Simulation summary

F on N's site with added H near the interface of Si3N4 on the polar faces of GaN, interface 1 (Si₃N₄ on Ga-polar GaN(0001)), 6.1 Å into the GaN by HSE06 (remark: one site in one model) -> net spin moment of the cell at charge +3 0.00 μB
near-interfacial As vacancy in the Al₂O₃/GaAs(001) heterostructure (Ga-terminated substrate), site 1.7 Å inside GaAs from interface 1, where the upper (001) face of GaAs, terminated by cations, meets Al₂O₃, with 4 Ga nearest neighbours by HSE06 (remark: one site in one model; the defect moves or rebonds away from this site) -> net spin moment of the cell at charge +2 1 μB, minimum gallium–gallium separation across the vacancy in the +2 charge state 2.40 angstrom, largest atomic Hirshfeld spin population, on Ga, charge state +2 0.19 μB
V_C near the SiO₂/4H-SiC(1-100) interface, 2.0 Å past interface 1 into 4H-SiC, position bonded to 4 silicon atoms by HSE06 (remark: one site in one model; the defect moves or rebonds away from this site) -> net spin moment of the cell at charge +1 1 μB, minimum silicon–silicon separation across the vacancy in the +1 charge state 3.10 angstrom, largest atomic Hirshfeld spin population, on Si, charge state +1 0.48 μB
interstitial-type O defect near the boundary of non-crystalline HfO₂ on non-crystalline SiO₂, depth of 4.0 Å in amorphous SiO₂ from interface 1, 2 O neighbor(s) in charge state +2, 3 Hf neighbor(s) in charge state -2 by HSE06 (remark: one site in one model; the defect moves or rebonds away from this site; its depth differs with its charge) -> net spin moment of the cell at charge -1 1 μB, O–Hf bond length, the shortest bond of the O atom, in charge state -1 2.032 angstrom, atomic charge of O in the intrinsic atomic orbital basis, charge state -1 -0.76 e, largest atomic Hirshfeld spin population, on O, charge state -1 0.64 μB
C_Si–H complex near the SiO₂/Si(001) interface (model 3), distance from interface 1 into the Si: 3.6 Å by HSE06 (remark: one site in one model) -> net spin moment of the cell at charge -1 0.00 μB
Si dangling bond (backed by two O and one Si) with Al in place of the Si near the interface of SiO2 on Si0.75Ge0.25(110) strained to Si, z = 1.4 Å into amorphous SiO₂, with z = 0 at interface 1 by HSE06 (remark: one site in one model) -> net spin moment of the cell at charge 0 0.00 μB, Al–O bond length, the shortest bond of the Al atom, in charge state 0 1.686 angstrom, atomic charge of Al in the intrinsic atomic orbital basis, charge state 0 1.16 e
interstitial-type H defect near the boundary of non-crystalline Al₂O₃ on non-crystalline Si₃N₄, depth of 2.3 Å in amorphous Si₃N₄ from interface 2, 1 N neighbor(s) in charge state +1, 1 Si neighbor(s) in charge state -1 by HSE06 (remark: one site in one model) -> net spin moment of the cell at charge +1 0.00 μB, H–N bond length, the shortest bond of the H atom, in charge state +1 1.023 angstrom, atomic charge of H in the intrinsic atomic orbital basis, charge state +1 0.33 e